Calculations on cubic Ta$_{3}$Si in Pm$\bar{3}$m with GGA-PBEsol yield an E$_{f}$ of -0.18 eV per atom. Experiment gives Ta3Si (P42/n) a formation enthalpy of -37 kcal/mol (298 K).
With DFT-LDA, we obtain for orthorhombic TeSe$_{2}$ in Cmmm (remark: doubtful: it includes the strain energy of another functional's geometry) an E$_{f}$ of 0.07 eV per atom.
Calculations on tetragonal GdSnO in P4/nmm with MS-PBEl (remark: doubtful: it includes the strain energy of another functional's geometry) yield an E$_{f}$ of -2.15 eV per atom.
With HSE, we obtain for tetragonal Ag$_{2}$CdGeTe$_{4}$ in I$\bar{4}$2m an E$_{f}$ of -0.27 eV per atom.